Simulation summary

## CdHg3H4Br4 in P1
HSE06 results
remark: doubtful: it includes the strain energy of another functional's geometry
HgHBr–CdHBr mixing energy (P1 endmembers as reference): -18.73 meV atom⁻¹